GGA-PBEsol gives W<sub>2</sub>SO<sub>5</sub> (No. 99) (remark: doubtful: the cell and its end members may not have kept one structure) a mixing energy relative to WO<sub>3</sub> and WS<sub>3</sub> in the P4/nmm structure of 36.07 meV atom⁻¹.